Calculated properties

According to PBEsol, NbTiHfN3 (Imm2) has a longest distance from Hf to its first shell of neighbours of 2.200 Å.
At the SCAN level, CdEuSTe (R3m) shows a mean Fermi velocity of 1.266 10⁵ m/s and a largest spin moment on one atom of 6.633 μB.
At the r2SCAN level, AlTiO3 (R3c) shows a density of states within about 0.4 eV of the Fermi level of 0.480 states/eV per atom, a spin polarisation near the Fermi level of 99.87 % and a largest spin moment on one atom of 0.902 μB.
At the PBE level, Sn2Ge3SiN8 (Pm) ((001) biaxial strain, ε∥ = +2%, ε⊥ = 0) shows a mean distance to the nearest neighbour of 1.867 Å, a shortest distance from Sn to its first shell of neighbours of 2.008 Å and a longest distance from Sn to its first shell of neighbours of 2.124 Å.